DFT results

crystal  space group  theory  remark  result
K4Ag2AsP  Amm2  DFT-PBE  doubtful  mean electronic relative permittivity 6.684; long-wavelength refractive index (mean over directions) 2.585
NaLiO  F-43m  DFT-PBEsol  -  mean electronic relative permittivity 3.058; long-wavelength refractive index (mean over directions) 1.749; birefringence (extraordinary less ordinary index) 0.000